At the r2SCAN + SOC level, CB electrons in Cu2CdSnTe2Se2 (Fmm2) (remark: The undoped crystal's own electrons and holes change the coefficient by 10 μV/K or more up to 10¹⁹ per cm³ at 300 K, up to 10¹⁹ at 600 K and up to 10²⁰ at 900 K, and the second set's often at heavier doping and lower temperature too. Those values hang on the overlap, and on giving electrons and holes the same relaxation time. r2SCAN can close a real gap. HSE06 gives these bands a gap of 0.39 eV) shows a 900 K Seebeck coefficient when doped to 1e+18 carriers per cubic centimeter of -34 μV K⁻¹, a 900 K Seebeck coefficient when doped to 1e+19 carriers per cubic centimeter of -47 μV K⁻¹ and a 900 K Seebeck coefficient when doped to 1e+20 carriers per cubic centimeter of -99 μV K⁻¹.
According to r2SCAN+U, MgMn2V2O8 (Amm2) has an average on-site IFC (Mg) of 168 N/m, an average on-site IFC (Mn) of 128 N/m, an average on-site IFC (V) of 778 N/m and an average on-site IFC (O) of 232 N/m.